Calculations on Cs2NdIO6 in Fm-3m, #225 with r²SCAN+rVV10 yield a density of 6.58 g/cm³ and an energy above competing phases of 34 meV/atom.

With r²SCAN+rVV10, we obtain for the (100) surface of Ir3Ge2Te in P21/c a surface energy of 0.84 J/m2.

Calculations on spinel CoFe2S4 in Fd-3m, #227 with DFT-r2SCAN yield a shear modulus of 40 GPa and a Young's modulus of 98 GPa.

Calculations on La16As2O16Te3Se2 in C2/m, #12 with r²SCAN+rVV10 yield a density of 6.17 g/cm³, an energy above competing phases of 34 meV/atom and a cohesive energy of 6.67 eV/atom.

With DFT-r2SCAN, we obtain for a (121) slab of Na2BiInSe4 in P2/c, #13 a surface energy of 0.24 J/m2.

Calculations on BeSnN2 in I-42d, #122 (temperature: 300) with Boltzmann equation in PET-MAD, on a structure that the potential relaxed and DFT didn't yield a share of the lattice thermal conductivity that is tunnelling between modes at 300 K by the Boltzmann equation in a learned potential of 0.95 %, a share of the heat-carrying phonons' scattering that is by four-phonon collisions at 300 K by the Boltzmann equation in a learned potential of 2.7 %, a free path beyond which half of the heat is carried at 300 K by the Boltzmann equation in a learned potential of 125.3 nm, a lattice thermal conductivity along a at 300 K by the Boltzmann equation in a learned potential of 25.32 W/(m K), a lattice thermal conductivity along b at 300 K by the Boltzmann equation in a learned potential of 25.32 W/(m K) and a lattice thermal conductivity along c at 300 K by the Boltzmann equation in a learned potential of 22.59 W/(m K).

With DFT-r2SCAN, we obtain for V2Mn5Co2Ga3 in I-4m2, #119 an energy of formation of -0.24 eV/atom.

Calculations on Ra3PbO in P63/mmc, #194 (temperature: 300, bands: hse06) with Boltzmann transport with scattering in proportion to the density of states (r²SCAN's bands fitted to HSE06's, with spin-orbit coupling) yield a Seebeck coefficient without doping at 300 K, with scattering in proportion to the density of states of -162 μV/K.

Calculations on Mn2TeS in Pmn21, #31 with DFT-HSE06 yield a computed band gap of 2.45 eV.

With DFT-r2SCAN, we obtain for Ti4BN2 in Cmcm, #63 a product of λ and the phonons' mean square energy in r2SCAN of 605 meV² and a logarithmic mean energy of the phonons that couple of 35.3 meV.

With DFT-HSE06, we obtain for CdBeO2 in I-42d, #122 a computed least direct gap of 3.03 eV, a computed band gap with spin-orbit coupling of 2.93 eV, a density of 6.15 g/cm³ and an energy above competing phases of 101 meV/atom.

With DFT-r2SCAN, we obtain for LaZn2Al2 in I4/mmm a bulk modulus of 81 GPa.

Calculations on HfSe in P-6m2 with G0W0@r²SCAN yield a lifetime of electrons at 2 eV by G0W0 of 13.2 fs, an inelastic mean free path of electrons at 2 eV by G0W0 of 7.8 nm, an inelastic mean free path of electrons at 5 eV by G0W0 of 1.1 nm, a lifetime of holes at 2 eV by G0W0 of 11.8 fs and an inelastic mean free path of holes at 2 eV by G0W0 of 5.0 nm.

Calculations on Sr3Bi2O in Cmcm, #63 with Boltzmann transport in two models of scattering (r²SCAN's bands fitted to HSE06's, with spin-orbit coupling) yield a two-signed Seebeck coefficient at 300 K of -2 μV/K.

With DFT-r2SCAN, we obtain for a (10-11) slab of yttrium disilicide in P6/mmm, #191 a work function of 4.07 eV. In the lab, YSi2 (phase not stated) shows a work function of 3 eV.

With DFT-r2SCAN, we obtain for Na3MgP in P-3m1, #164 an energy of formation of -0.38 eV/atom.

Calculations on a (101) slab of CoPtSi in Pnma, #62 with DFT-r2SCAN yield a surface energy of 1.72 J/m2.

Calculations on Hg3TaW2S6 in P-62m, #189 with r²SCAN+rVV10 yield a shear modulus of 19 GPa and a Young's modulus of 51 GPa.

With Meep, on r²SCAN with the gap of HSE06, we obtain for Ba3GaTe4I in I4/mcm (gap: HSE06, wavelength: 248, period: 100, width: 30, height: 150) a wire-grid extinction ratio at 248 nm of 43.4 dB and a wire-grid transmittance at 248 nm of 37 %.

Calculations on a (102) slab of WRuB4 in Pmma, #51 with DFT-r2SCAN yield a work function of 4.79 eV.

Calculations on Mn3SnGe2 in P6/mmm, #191 with DFT-r2SCAN yield a largest atomic moment of 3.24 μB, a magnetisation of 0.00 T, a size of the spin polarisation at Fermi level of 0.00 % and a lead of parallel spins over the best other order of -17 meV per magnetic atom.

With DFT-r2SCAN, we obtain for Nb6InSb in Pm-3, #200 a states at Fermi level of 1.225 per eV per atom.

With r²SCAN+rVV10, we obtain for Al2BiSb in I-42d, #122 a density of 5.24 g/cm³, an energy above competing phases of 14 meV/atom and a cohesive energy of 3.31 eV/atom.

Calculations on Po2Te3 in C2/m, #12 with r²SCAN+rVV10 yield a plasma frequency along a of 3.56 eV, a plasma frequency along b of 8.37 eV, a plasma frequency along c of 6.00 eV and a highest plasma frequency of any direction of 8.37 eV.